Simulation summary

HSE06 on r2SCAN geometries run on InGaZnO₄ in a low-density amorphous state at 5.24 g/cm³, Zn atom (bonded to 3 O and 1 H; to 4 O without the defect; 1.80 Å from the defect) at interstitial H (charge -1; as H on metal; nearest metals Zn at 1.6 Å, Zn at 1.8 Å, Zn at 3.3 Å, Ga at 3.4 Å and Ga at 3.7 Å) (remark: such values missed their lab check; a learned potential made the glass; usually not the lowest form at this charge) finished: ⁶⁷Zn C_Q = -24.3 MHz
HSE06 on r2SCAN geometries run on amorphous In-Ga-Zn oxide (In:Ga:Zn = 1:3:6), Zn atom (bonded to 4 O; 2.47 Å from the defect) at interstitial H (charge +1; as a hydroxyl; nearest metals Zn at 2.5 Å, Zn at 2.5 Å, In at 2.7 Å, Ga at 2.9 Å and Zn at 3.0 Å) (remark: such values missed their lab check; a learned potential made the glass; the structure isn't a minimum in HSE06; the sign means little, as η is near 1) finished: ⁶⁷Zn C_Q = -26.9 MHz
HSE06 on r2SCAN geometries run on amorphous In-Ga-Zn oxide (In:Ga:Zn = 5:1:6), Zn atom (bonded to 4 O at 1.94 to 2.03 Å), defect-free, quenched sample 1 (remark: such values missed their lab check; a learned potential made the glass) finished: ⁶⁷Zn C_Q = -14.0 MHz
LAK on r2SCAN geometries run on amorphous multicomponent oxide with In, Ga and Zn cations in a mole ratio of 2:1:2, Zn atom (bonded to 4 O; 3.92 Å from the defect) at interstitial H (charge -1; as H on metal; nearest metals In at 1.9 Å, In at 2.0 Å, Zn at 3.1 Å, Zn at 3.2 Å and In at 3.3 Å) (remark: such values missed their lab check; a learned potential made the glass; the structure isn't a minimum in HSE06; usually not the lowest form at this charge) finished: ⁶⁷Zn C_Q = 28.1 MHz
LAK on r2SCAN geometries run on amorphous multicomponent oxide with In, Ga and Zn cations in a mole ratio of 5:1:3, Zn atom (bonded to 4 O; 3.30 Å from the defect) at an O vacancy holding one H (charge +1; as H on metal; the missing O was bonded to 2 In and 2 Zn; nearest metals Zn at 1.7 Å, In at 2.5 Å, In at 2.7 Å, Zn at 2.8 Å and Ga at 3.1 Å) (remark: such values missed their lab check; a learned potential made the glass; includes a lasting rearrangement of the glass) finished: ⁶⁷Zn C_Q = -22.5 MHz
r²SCAN run on non-crystalline In-Zn oxide of metal composition In:Zn = 1:2, Zn atom (bonded to 4 O; 2.64 Å from the defect) at interstitial H (charge -1; as a hydroxyl; nearest metals Zn at 2.5 Å, Zn at 2.5 Å, In at 2.5 Å, Zn at 2.6 Å and Zn at 2.8 Å) (remark: such values missed their lab check; a learned potential made the glass; metals trap two of the electrons, and in HSE06 such forms are almost never as stable as charge +1) finished: ⁶⁷Zn C_Q = 25.4 MHz, EFG asymmetry parameter η = 0.82
r²SCAN run on amorphous In-Ga-Zn oxide (In:Ga:Zn = 4:2:3), Zn atom (bonded to 4 O; 3.63 Å from the defect) at interstitial H (charge -1; as H on metal; nearest metals Zn at 1.7 Å, In at 2.0 Å, Zn at 2.4 Å, Ga at 3.2 Å and In at 3.2 Å) (remark: such values missed their lab check; a learned potential made the glass; usually not the lowest form at this charge) finished: ⁶⁷Zn C_Q = 21.2 MHz, EFG asymmetry parameter η = 0.75
HSE06 on r2SCAN geometries run on amorphous Ga-Zn oxide (Ga:Zn = 1:1), Zn atom (bonded to 5 O; 3.14 Å from the defect) at an O vacancy (charge 0; the missing O was bonded to 3 Ga; nearest metals Ga at 1.5 Å, Ga at 1.7 Å, Ga at 2.7 Å, Zn at 3.1 Å and Zn at 3.2 Å) (remark: such values missed their lab check; a learned potential made the glass) finished: ⁶⁷Zn C_Q = 13.1 MHz
r²SCAN run on non-crystalline Ga-Zn oxide of metal composition Ga:Zn = 5:1, Zn atom (bonded to 4 O at 1.91 to 2.04 Å), quenched sample no. 1, free of defects (remark: such values missed their lab check; a learned potential made the glass) finished: ⁶⁷Zn C_Q = 16.5 MHz, EFG asymmetry parameter η = 0.51
LAK on r2SCAN geometries run on non-crystalline In-Zn oxide of metal composition In:Zn = 1:1, Zn atom (bonded to 4 O; 2.43 Å from the defect) at interstitial H (charge -1; as a hydroxyl; nearest metals Zn at 2.2 Å, Zn at 2.4 Å, In at 2.6 Å, In at 2.6 Å and In at 2.7 Å) (remark: such values missed their lab check; a learned potential made the glass; metals trap two of the electrons, and in HSE06 such forms are almost never as stable as charge +1; includes a lasting rearrangement of the glass) finished: ⁶⁷Zn C_Q = -17.8 MHz
LAK on r2SCAN geometries run on amorphous multicomponent oxide with In, Ga and Zn cations in a mole ratio of 4:1:1, Zn atom (bonded to 5 O at 2.02 to 2.22 Å) (the lower in coupling of 2 such), quenched sample no. 4, free of defects (remark: such values missed their lab check; a learned potential made the glass) finished: ⁶⁷Zn C_Q = -7.8 MHz
r²SCAN run on amorphous In-Ga-Zn oxide (In:Ga:Zn = 2:1:3), Zn atom (bonded to 4 O at 1.89 to 2.06 Å), defect-free, quenched sample 1 (remark: such values missed their lab check; a learned potential made the glass) finished: ⁶⁷Zn C_Q = 32.3 MHz, EFG asymmetry parameter η = 0.50